Calculated properties

compound, symmetry, system, theory, remark, result
"Si0.5Ge0.5(100), with OH on each dimer's Si and H on its Ge, on alternate sides of the row, after replacing 1.6 OH per nm² by Cl", -, simulation cell with a 1.23 nm² cross-section parallel to the surface, r²SCAN+rVV10, from a provisional projection; one random arrangement of the alloy, "mean ICOHP for Cl-Si pairs where the added Cl binds to 1 Si -6.87 eV; mean ICOBI per Cl–Si bond, added Cl with 1 Si neighbors 0.87"
Bi-site In in free-standing BiOCl single layer, -, -, rev-vdW-DF2, not checked against measurements, neutral-defect formation energy with μ_In and μ_Bi from solid In and solid Bi 0.17 eV
one Ni atom on free-standing monolayer 1H-WSe2 with one Se vacancy in the upper face, -, at the transition state for passing through, r²SCAN+rVV10, the path crosses beside the opening, height above the mid-plane of the sheet -0.01 angstrom; atoms-in-molecules (AIM) charge on Ni -0.02 e; site-projected moment of Ni (Hirshfeld scheme) 0.00 Bohr magnetons; total magnetisation 0 Bohr magnetons; shortest Ni–W distance d_min 2.27 angstrom; shortest Ni–Se distance d_min 2.47 angstrom
gas-phase ion-pair formation e⁻ + MoCp(CO) → MoCp⁻ + CO⁺ + e⁻, -, -, CCSD(T)//ωB97X-D3(BJ), not checked against measurements; some of this molecule's thresholds have a large triples correction; a ground state's spin is unsure, thermochemical reaction threshold ΔE(0 K) 15.15 eV
bare Co(0001), -, "reaction [C2H5O]* + Ru(EtCp)2 → EtCp* + [C2H5O]Ru(EtCp) (Ru(EtCp)2 = bis(ethylcyclopentadienyl)ruthenium) at a full inhibitor layer of ethanol (bound by EtOH → C2H5O* + ½ H2; 5.4 per nm²), less one molecule per cell,, 1.47 nm² cell", optB88-vdW//r²SCAN+rVV10, "not checked against measurements; a lower path may exist; from a constrained structure, not a true saddle; the reference layer relaxed to a lower form", "transition-state level, with the zero of energy at the separated reactants 3.13 eV; energy barrier with respect to the adsorbed state 3.90 eV"
nitrogen in-diffusion at Ir(111), -, "initial state: most stable subsurface site down to 2.15 Å, final state: most stable site 2.15–4.3 Å deep, moving atom: the most weakly adsorbed of 3 N per cell (5.2 nm⁻²), others remain adsorbed", r²SCAN+rVV10 + harmonic transition-state theory on rescaled rev-vdW-DF2 geometries and vibrations, not checked against measurements, log₁₀ rate constant (s⁻¹) at 200 °C -20.4; log₁₀ rate constant (s⁻¹) at 300 °C -14.6; log₁₀ rate constant (s⁻¹) at 400 °C -10.4
4H-silicon carbide, -, "carbon-site chlorine (ClC), 4H, hex. C site, net charge +3, 1E+20 defects/cc, excl. free-carrier scattering, orientation avg.", PBEsol (partly with r²SCAN force constants) + T-matrix and Boltzmann transport, "the same calculation in r2SCAN missed its lab check on dopants that give free carriers; the defect's scattering is probably a little low; from a small supercell, whose images affect the defect strongly", phonon thermal conductivity at room temperature with defect-induced force-constant changes but no mass difference 252 W m⁻¹ K⁻¹
gaseous TiCl(NH2), -, name: amidochlorotitanium, ωB97M-V//ωB97X-D3(BJ), -, ground-state multiplicity 3
"aqueous cleavage of the Si-C bond of SiF-CH2 at a corner of the cage Si4(CH2)6, whose other corners bear H (a cluster model of SiC) by HF2⁻", -, "explicit solvation by 3 further H2O, 1 mol dm⁻³ etchant, by an associative mechanism", ωB97M-V/SMD//B3LYP-D4, this method missed its lab check, "ΔE_elec of the reactant complex vs. separated reactants -26.0 kJ/mol; electronic energy of TS1 (Si–F bond formation) relative to the isolated reactants 42.6 kJ/mol; E_elec rel. to isolated reactants (INT, adduct) 36.7 kJ/mol; relative electronic energy of transition state 2 (Si-C scission and H transfer, separated reactants as zero) 104.5 kJ/mol; relative electronic energy of the product complex (separated reactants set to zero) -96.6 kJ/mol"
hydroxylated (111)-oriented slab of bixbyite In2O3 with 3.4 bridged OH groups per nm², -, "N atom (in C9H24HfN3; bonded to 2 C and Hf; accepting an H bond from O) of the adsorbed product of the step O-H* + Hf(NEtMe)4 → O-Hf(NEtMe)3* + HNEtMe, areal coverage of 0.56 per square nanometer", r²SCAN on r²SCAN+rVV10 geometries, the product may have lower forms, ground-state QTAIM charge of N -1.30 e
Ru, P63/mmc, "slip by 1/3[1-100] on (0001), under 3% compressive strain along the plane's normal, counting the work against that constant stress", DFT-r2SCAN, not checked against measurements, "unstable stacking energy, atoms relaxed only perpendicular to the fault plane 1255 mJ/m²; fraction of the full slip at which the generalized stacking fault energy peaks, relaxed only along the normal 0.57; peak restoring shear stress from the GSFE curve, normal-only relaxation 22.76 GPa; GSFE at full slip (normal relaxation only) 846 mJ/m²"
cubic yttrium oxide, No. 206, "yttrium vacancy defect (VY), charge +2, spin 3/2, on the Y site with 6 O at a mean 2.28 Å, about C2 symmetry, nucleus: Y with 6 O at 2.20 to 2.40 Å, 2.4 Å from the atom with the most spin, mean of 2 alike", r²SCAN on HSE06 geometries, the state is in doubt; the ground state is unsure, atomic spin population (Voronoi partitioning) -0.005 electrons